MgHg2ZnSe4 (space group #121) / r2SCAN meta-GGA / modulus of rigidity (Hill average): 17.28 GPa / E_VRH: 46.77 GPa / elastic constant C11: 67.57 GPa / elastic constant C12: 46.55 GPa / elastic constant C13: 46.35 GPa / elastic constant C33: 64.68 GPa
In7GaTe3Se5 (space group #156), As_{Se} (site 2 of 5), 1 in 15 / rMS-RPBEl (remark: doubtful: the moment doesn't fit the electron count, so bands are partly filled on this k-mesh) / theoretical energy gap between occupied and unoccupied states: 0.000 eV
Ca6CuPd2Au3 (space group #65) / HSEsol / volume: 22.5 A^3/atom
TiIrZn2 (space group #216) / DFT (PBEsol) / electronic DOS in a window of about ±0.4 eV centered on the Fermi energy: 0.654 states/eV per atom
VAu (space group #129), neutral Va_{V}, 32-atom cell / r2SCAN meta-GGA / average outward breathing displacement of the defect's nearest neighbours: -0.055 Å / maximum change in position of a host atom: 0.147 Å
TiRu3Al2 (space group #123) / DFT-LDA (remark: doubtful: it includes the strain energy of another functional's geometry) / E_form: -0.71 eV per atom
Ca2IrPt3Si4 (space group P-4m2), neutral Si vacancy (site 2 of 3), 30-atom cell / HISS / electronic DOS in a window of about ±0.4 eV centered on the Fermi energy: 0.292 states/eV per atom
KInTe2 (space group #140), (1 0 0) surface plane, 4.3 Å film / DFT (PBEsol) / surface energy σ: 0.20 J/m2